DFT-HSE06 predicts that a substitutional chlorine impurity at the sulfur site (ClS) in 2H-molybdenum disulfide has a distance from the Cl atom to its nearest neighbour, Mo (charge 0) of 2.46 Å, a displacement of the Cl atom from the lattice site (charge 0) of 0.22 Å, a distance from the Cl atom to its nearest neighbour, Mo (charge -1) of 2.50 Å and a displacement of the Cl atom from the lattice site (charge -1) of 0.24 Å.